According to PET-OMAD-S (machine-learned potential), tetragonal intermetallic Pt5Au (No. 123) (pressurized to 5 GPa) (remark: without LO-TO splitting) has a top optical phonon of 200 cm⁻¹.